DFT results

When a sheet of BN (P-6m2) (2 layers) is calculated with r²SCAN (remark: doubtful), the electron affinity is 1.03 eV. In the lab, BN (cubic, F-43m) shows an electron affinity of -0.3 eV.

When a (100) slab of Al4N3F3 (No. 5) (12.3 Å thin film) is calculated with GGA-PBE, the electron affinity is 3.20 eV.

We ran rev-vdW-DF2 on a two-dimensional structure of BP (No. 194) (2-layer) and found that its electron affinity is 4.92 eV.

When a (100) slab of Sn2SSe (No. 31) (8.2 Å thin film) is calculated with GGA-PBEsol, the electron affinity is 4.20 eV.

When a (001) slab of rock-salt LiH (4.0 Å thin film) is calculated with GGA-PBE, the electron affinity is 1.82 eV.

When a two-dimensional structure of HfZrSeS5 is calculated with HSEsol, the electron affinity is 4.58 eV.

We ran optB88-vdW on a (010) slab of MgZnO2 (No. 26) (5.6 Å thin film) and found that its electron affinity is 3.08 eV.

When a (111) slab of C (No. 227) (hydrogen-terminated film, 16.4 Å thick) is calculated with HSE06, the electron affinity is 0.86 eV.

When a (11-20) slab of YScAlN3 (No. 156) (6.4 Å thin film) is calculated with GGA-PBEsol, the electron affinity is 2.06 eV.

We ran PBE+D3(BJ) on a (100) slab of Hg2ZnSeTe2 (No. 44) (8.8 Å thin film) and found that its electron affinity is 4.28 eV.

We ran WC on a (11-20) slab of InGaAsSb (No. 160) (8.5 Å thin film) and found that its electron affinity is 3.81 eV.

When a (11-20) slab of wurtzite ZnSe (8.0 Å thin film) is calculated with PBE+D3(BJ), the electron affinity is 3.60 eV. As measured, ZnSe (F-43m) has an electron affinity of 4.09 eV (300 K).

When a sheet of MoSeTe is calculated with GGA-PBEsol (remark: doubtful), the electron affinity is 4.13 eV.

We ran PBE+D3(BJ) on a two-dimensional structure of TiPI (No. 156) (2-layer) (remark: doubtful) and found that its electron affinity is 3.74 eV.

When the (0001) surface of beta-Si3N4 (P63/m) (7.3 Å film) is calculated with LDA, the electron affinity is 4.19 eV. In the lab, Si3N4 (amorphous) shows an electron affinity of 2 eV.

When the (11-20) surface of Ga3Al2P2As3 (R3m) (8.0 Å film) is calculated with SCAN, the electron affinity is 4.09 eV.

We ran GGA-PBEsol on a (001) slab of barite-type KO4Cl (3.6 Å thin film) and found that its electron affinity is 1.67 eV.

When a two-dimensional structure of 4H-GaSe (3-layer) is calculated with rev-vdW-DF2, the electron affinity is 4.41 eV. Experiment gives GaSe (phase not stated) an electron affinity of 3.35 eV.

We ran GGA-PBE on a (100) slab of TaAs (No. 109) (6.9 Å thin film) and found that its electron affinity is 4.77 eV.

We ran HSE06@PBE on a (010) slab of In2AlPAs2 (No. 8) (4.2 Å thin film) and found that its electron affinity is 3.33 eV.

We ran GGA-PBE on V_H^{0} in a sheet of H2P2ZrO6 (cell size N_atoms = 33) (remark: doubtful) and found that its electron affinity is 3.86 eV.

When a (110) slab of NaCl (10.1 Å thin film) is calculated with PBE+rVV10L, the electron affinity is 2.08 eV. In experiments on NaCl (rock salt, Fm-3m), the electron affinity is 0.5 eV (single crystal, from lowering of Na work function at Na colloids in NaCl, photoconductivity versus photoemission threshold).

When a two-dimensional structure of In5GaTe5Se is calculated with HSE06@PBE (remark: doubtful), the electron affinity is 3.99 eV.

When a (110) slab of ScYN2 (No. 123) (9.4 Å thin film) is calculated with GGA-PBEsol, the electron affinity is 3.17 eV.